DFT results

DFT (r2SCAN) run on amorphous InGaZnO4 of low density (4.75 g/cm³), O atom (of a hydroxyl; neighbours Ga at 1.89 Å (which has 4 O), Zn at 2.02 Å (4 O); H at 0.966 Å; 0.97 Å from the defect) at an O vacancy holding two H (charge +2; as one H on metal and a hydroxyl; the missing O was bonded to 2 In and 1 Zn; nearest metals In at 2.0 Å, Zn at 2.5 Å, Zn at 2.8 Å, Zn at 3.7 Å and Ga at 4.0 Å) (remark: such values missed their lab check; a learned potential made the glass; includes a lasting rearrangement of the glass) finished: ¹⁷O quadrupole coupling constant (C_Q) = -7.06 MHz, EFG asymmetry parameter η = 0.67
DFT (r2SCAN) run on amorphous multicomponent oxide with In, Ga and Zn cations in a mole ratio of 3:1:1, O atom (bonded to 2 In, 1 Ga and 1 Zn; 2.96 Å from the defect) at an O vacancy holding one H (charge -1; as H on metal; the missing O was bonded to 2 In and 1 Zn; nearest metals Ga at 1.1 Å, Zn at 1.8 Å, Zn at 2.0 Å, In at 3.3 Å and Zn at 3.4 Å) (remark: such values missed their lab check; a learned potential made the glass; it may ionize in a larger cell; metals trap two of the electrons, and in HSE06 such forms are almost never as stable as charge +1) finished: ¹⁷O quadrupole coupling constant (C_Q) = -3.07 MHz, EFG asymmetry parameter η = 0.50
LAK on r2SCAN geometries run on amorphous ternary oxide containing indium and zinc in a mole ratio of 1 to 2, O atom (bonded to 1 In and 3 Zn at 1.95 to 2.25 Å), quenched structure 1, no defects (remark: such values missed their lab check; a learned potential made the glass) finished: ¹⁷O quadrupole coupling constant (C_Q) = -3.25 MHz
HSE06 on r2SCAN geometries run on amorphous In-Ga-Zn oxide (In:Ga:Zn = 2:1:1), O atom (bonded to 2 In, 1 Ga and 1 Zn; 2.78 Å from the defect) at an O vacancy (charge 0; the missing O was bonded to 1 In, 1 Ga and 1 Zn; nearest metals Ga at 1.5 Å, In at 1.9 Å, Zn at 2.5 Å, Ga at 3.4 Å and Zn at 3.5 Å) (remark: such values missed their lab check; a learned potential made the glass; the sign means little, as η is near 1) finished: ¹⁷O quadrupole coupling constant (C_Q) = 2.58 MHz
LAK on r2SCAN geometries run on amorphous In-Ga-Zn oxide (In:Ga:Zn = 3:1:2), O atom (bonded to 2 In and 2 Zn; to 1 In and 2 Zn without the defect; 2.50 Å from the defect) at interstitial H (charge -1; as H on metal; nearest metals Zn at 1.7 Å, In at 2.0 Å, Ga at 2.9 Å, Zn at 2.9 Å and Zn at 3.2 Å) (remark: such values missed their lab check; a learned potential made the glass; usually not the lowest form at this charge) finished: ¹⁷O quadrupole coupling constant (C_Q) = -2.69 MHz
HSE06 on r2SCAN geometries run on amorphous multicomponent oxide with In, Ga and Zn cations in a mole ratio of 4:2:3, O atom (bonded to 1 In and 2 Zn; 3.81 Å from the defect) at an O vacancy holding one H (charge +1; as H on metal; the missing O was bonded to 2 In and 2 Zn; nearest metals Zn at 1.8 Å, Zn at 1.9 Å, In at 2.0 Å, In at 2.6 Å and In at 3.7 Å) (remark: such values missed their lab check; a learned potential made the glass) finished: ¹⁷O quadrupole coupling constant (C_Q) = 4.99 MHz
DFT (r2SCAN) run on amorphous Ga2O3, O atom (bonded to 3 Ga; 3.01 Å from the defect) at interstitial H (charge -1; as a hydroxyl; nearest metals Ga at 2.5 Å, Ga at 2.6 Å, Ga at 2.6 Å, Ga at 2.7 Å and Ga at 3.0 Å) (remark: such values missed their lab check; a learned potential made the glass; metals trap two of the electrons, and in HSE06 such forms are almost never as stable as charge +1) finished: ¹⁷O quadrupole coupling constant (C_Q) = 6.94 MHz, EFG asymmetry parameter η = 0.39
HSE06 on r2SCAN geometries run on amorphous ternary oxide containing indium and gallium in a mole ratio of 1 to 5, O atom (neighbours Ga at 1.86 Å (which has 5 O), Ga at 1.93 Å (4 O), In at 2.07 Å (6 O); 3.8 Å from the defect) at an O vacancy holding two H (charge 0; as two H on metals; the missing O was bonded to 3 Ga; nearest metals Ga at 2.0 Å, Ga at 2.0 Å, Ga at 2.5 Å, Ga at 3.2 Å and Ga at 3.6 Å) (remark: such values missed their lab check; a learned potential made the glass) finished: ¹⁷O quadrupole coupling constant (C_Q) = 4.99 MHz, EFG asymmetry parameter η = 0.34
HSE06 on r2SCAN geometries run on amorphous ternary oxide containing indium and gallium in a mole ratio of 1 to 1, O atom (bonded to 1 In and 2 Ga; 3.72 Å from the defect) at interstitial H (charge -1; as H on metal; nearest metals Ga at 1.7 Å, In at 2.0 Å, Ga at 3.3 Å, In at 3.3 Å and In at 3.4 Å) (remark: such values missed their lab check; a learned potential made the glass; usually not the lowest form at this charge) finished: ¹⁷O quadrupole coupling constant (C_Q) = 5.14 MHz
HSE06 on r2SCAN geometries run on amorphous-phase In2O3, O atom (bonded to 4 In at 2.10 to 2.22 Å), quenched structure 3, no defects (remark: such values missed their lab check; a learned potential made the glass) finished: ¹⁷O quadrupole coupling constant (C_Q) = 1.99 MHz
HSE06 on r2SCAN geometries run on amorphous ternary oxide containing gallium and zinc in a mole ratio of 5 to 1, O atom (bonded to 2 Ga and 2 Zn; 2.45 Å from the defect) at an O vacancy (charge +2; the missing O was bonded to 4 Ga; nearest metals Ga at 1.9 Å, Ga at 2.1 Å, Ga at 2.2 Å, Ga at 2.4 Å and Ga at 3.6 Å) (remark: such values missed their lab check; a learned potential made the glass) finished: ¹⁷O quadrupole coupling constant (C_Q) = 3.92 MHz
LAK on r2SCAN geometries run on amorphous ternary oxide containing indium and gallium in a mole ratio of 1 to 2, O atom (bonded to 1 In and 2 Ga; 2.48 Å from the defect) at interstitial H (charge -1; as H on metal; nearest metals Ga at 1.8 Å, In at 1.9 Å, In at 2.7 Å, Ga at 2.9 Å and Ga at 3.4 Å) (remark: such values missed their lab check; a learned potential made the glass; usually not the lowest form at this charge) finished: ¹⁷O quadrupole coupling constant (C_Q) = 3.72 MHz